Simulation summary

We ran DFT (r2SCAN) on an O atom (bonded to 2 Ga and 1 Zn; 3.95 Å from the defect) at interstitial H (charge +1; as a hydroxyl; nearest metals Zn at 2.5 Å, In at 2.6 Å, Zn at 2.6 Å, Ga at 2.7 Å and Zn at 2.9 Å) in underdense amorphous InGaZnO4 of density 5.53 g/cm³ (remark: not checked against measurements; a learned potential made the glass; the structure isn't a minimum in HSE06; includes a lasting rearrangement of the glass; without the cell's charged background, about 0.2 eV higher per unit of positive charge; with the core hole its sign may differ) and found that its initial-state contribution to the O 1s binding energy shift from the average over O atoms in the defect-free film is 0.31 eV and its initial-state O 1s core-level binding energy shift relative to the same atom in the defect-free structure is 0.18 eV.